V6Ti5Li4S24 (#148) by r2SCAN (remark: the magnetic order is undecided) => max. atomic moment 1.05 Bohr magnetons, μ0M 0.10 T, magnitude of the spin polarization at the Fermi level 99 %, ferromagnetic stabilization energy relative to the lowest competing magnetic order 2 meV per magnetic atom
UNBr (P4/nmm) by r2SCAN (remark: the magnetic order is undecided) => max. atomic moment 1.62 Bohr magnetons, μ0M 0.35 T, magnitude of the spin polarization at the Fermi level 100 %, ferromagnetic stabilization energy relative to the lowest competing magnetic order 0.0 meV per magnetic atom
Co5F14 (#2) by r2SCAN+U => max. atomic moment 3.09 Bohr magnetons, μ0M 0.15 T, ferromagnetic stabilization energy relative to the lowest competing magnetic order -83 meV per magnetic atom
MnCoS2 (#164) by r2SCAN => max. atomic moment 4.18 Bohr magnetons, μ0M 0.37 T, ferromagnetic stabilization energy relative to the lowest competing magnetic order -94 meV per magnetic atom
MnAg2Te2 (#9) by r2SCANh => max. atomic moment 4.41 Bohr magnetons, μ0M 0.00 T, ferromagnetic stabilization energy relative to the lowest competing magnetic order -64 meV per magnetic atom
TiLi2Cl4 (#74) by r2SCAN+U+rVV10 => max. atomic moment 1.55 Bohr magnetons, μ0M 0.00 T, ferromagnetic stabilization energy relative to the lowest competing magnetic order -33 meV per magnetic atom
perovskite potassium vanadium trifluoride (#221) by PBE0 => max. atomic moment 2.27 Bohr magnetons, μ0M 0.00 T, ferromagnetic stabilization energy relative to the lowest competing magnetic order -34 meV per magnetic atom
Y2BaH6 (#139) by r2SCAN => max. atomic moment 0.03 Bohr magnetons, μ0M 0.03 T, magnitude of the spin polarization at the Fermi level 14 %